DFT results

Q: What does DFT-PBEsol give for H interstitial migration in rock salt titanium(III) nitride (space group Fm$\bar{3}$m) (path: the lowest for long-range travel) (remark: not checked against measurements)?
A: The migration barrier is 0.32 eV.

Task: estimate the DFT-PBEsol result for the Al surface vacancy on CsCl-structured OsAl(111) with Al termination (lowest-energy termination, no surface reconstruction) (remark: the same calculation in r2SCAN missed its lab check on pure metals' adatoms; its lowest form is Os vacancy plus Os on Al's site; this ideal face wouldn't be stable in equilibrium).
Answer: migration barrier 1.88 eV, activation energy of diffusion, formation plus migration (stoichiometric crystal at 300 °C) 2.15 eV and migration barrier counted from the lowest metastable state on its path 1.12 eV

Q: What does DFT-r2SCAN give for an Cu adatom on the (110) surface of fcc Cu (larger 160-site slab cell, bulk-terminated surface) (remark: this method missed its lab check)?
A: The migration barrier (along [-110]) is 0.30 eV and the migration barrier (across [-110]) is 0.35 eV.

Task: estimate the DFT-r2SCAN result for vacancy-assisted diffusion of substitutional Au on Mo sites in cubic molybdenum (space group Im$\bar{3}$m) (path: the lowest for long-range travel).
Answer: migration barrier 1.50 eV

Task: estimate the DFT-HSE06 result for La migration by the interstitial mechanism in Si2N2O (space group Cmc21) (path: the lowest for long-range travel along one line, charge +3) (remark: not checked against measurements).
Answer: migration barrier 1.65 eV, migration volume (positive if pressure raises the barrier) 0.5 Å³, slope of the migration barrier with tensile biaxial strain in the (001) plane -37 meV/% and slope of the migration barrier with tensile strain under uniaxial stress along [100] 16 meV/%

Task: estimate the PBEsol on r2SCAN geometries result for Cu migration by the vacancy mechanism in TiC (space group Fm-3m) (on C's site, paired with a vacancy of C) (remark: not checked against measurements; activation energies built on it missed their lab check).
Answer: migration barrier (in all three dimensions) 2.64 eV and top of the highest hop in which the guest moves (above the lowest guest-vacancy pair) 1.13 eV

Q: What does DFT-r2SCAN give for vacancy-assisted diffusion of substitutional Ag on Rh sites in face-centered cubic elemental rhodium (path: the lowest for long-range travel)?
A: The migration barrier is 1.89 eV.

Task: estimate the RPBE result for an Al interstitial in cubic gold dialuminide (space group Fm$\bar{3}$m) (remark: the same calculation in r2SCAN missed its lab check on diffusion in compounds).
Answer: migration barrier 0.92 eV and activation energy of diffusion, formation plus migration (stoichiometric crystal at 300 °C) 2.34 eV

Task: estimate the RPBE on r2SCAN geometries result for Si migration by the interstitial mechanism in Zr (space group P63/mmc) (remark: not checked against measurements; activation energies built on it missed their lab check).
Answer: migration barrier (within the (001) plane) 0.60 eV and migration barrier (in all three dimensions) 0.87 eV

Task: estimate the DFT-PBEsol result for diffusion of the interstitial O in bulk L12 Al3Sc (remark: not checked against measurements).
Answer: migration barrier 0.43 eV

Q: What does DFT-PBEsol give for a surface Rh vacancy on Al/Rh-terminated RhAl(110) (CsCl structure) (without surface reconstruction) (remark: the same calculation in r2SCAN missed its lab check on pure metals' adatoms)?
A: The migration barrier (along [001]) is 2.17 eV, the activation energy of diffusion, formation plus migration (along [001], stoichiometric crystal at 300 °C) is 3.16 eV, the migration barrier (across [001]) is 2.83 eV and the activation energy of diffusion, formation plus migration (across [001], stoichiometric crystal at 300 °C) is 3.83 eV.

Task: estimate the DFT-PBEsol result for Na migration by the interstitial mechanism in HfSiO4 (space group I41/amd) (path: the lowest for long-range travel along one line, charge +1) (remark: not checked against measurements).
Answer: migration barrier 0.15 eV, migration volume (positive if pressure raises the barrier) 0.5 Å³, slope of the migration barrier with tensile biaxial strain in the (001) plane -24 meV/% and slope of the migration barrier with tensile strain under uniaxial stress along [100] -11 meV/%

Q: What does DFT-r2SCAN give for diffusion of the Si vacancy in bulk NiSi2 (remark: this method missed its lab check)?
A: The migration barrier is 1.38 eV.

Task: estimate the DFT-r2SCAN result for diffusion of the Ni self-interstitial along the Σ3 (111)[1-10] symmetric tilt grain boundary in CsCl-type NiAl (remark: not checked against measurements).
Answer: migration barrier (along [1-10]) 1.99 eV, migration barrier (along [11-2]) 1.99 eV, migration barrier in the easiest direction minus the bulk's 1.77 eV and migration barrier in the easiest direction minus the bulk's, plus the segregation energy -1.90 eV

Q: What does DFT-r2SCAN give for F interstitial migration in zinc blende aluminium arsenide (path: the lowest for long-range travel, charge -1) (remark: not checked against measurements)?
A: The migration barrier is 1.39 eV, the migration volume (positive if pressure raises the barrier) is 1.9 Å³, the slope of the migration barrier with tensile biaxial strain in the (001) plane (minimum over orientations) is -93 meV/%, the slope of the migration barrier with tensile biaxial strain in the (001) plane (maximum over orientations) is 32 meV/%, the slope of the migration barrier with tensile strain under uniaxial stress along [110] (minimum over orientations) is -114 meV/% and the slope of the migration barrier with tensile strain under uniaxial stress along [110] (maximum over orientations) is 22 meV/%.

Task: estimate the PBEsol on r2SCAN geometries result for Ni interstitial migration in cubic hafnium(III) nitride (space group Fm$\bar{3}$m) (remark: not checked against measurements).
Answer: migration barrier (in all three dimensions) 0.52 eV, solution energy at the highest saddle (against bulk Ni) 6.97 eV, energy of the true interstitial above the lowest form, where it takes a host atom's site 0.02 eV and migration barrier as a true interstitial, never resting on a host atom's site 0.50 eV